Simulation summary

Compound, Symmetry, System, Method, Scalar surface stress ½ Tr f (positive if tensile) [N/m]
(10-10) Fe6Ga2B surface, "P-62m, no. 189", "top layer Fe, then Ga", r2SCAN, 2.2
La2Rh3Ir, R-3m, "(01-12) surface, ending in half a plane of Rh over La", r2SCAN, 2.4